Simulation summary

Q: What does r2SCAN give for La4RhIn12 (Im-3m)?
A: The average volume per atom is 26 Å3/atom.

Task: estimate the r2SCAN+rVV10 result for rhombohedral Cd2TeSe (R3m).
Answer: average volume per atom 31 Å3/atom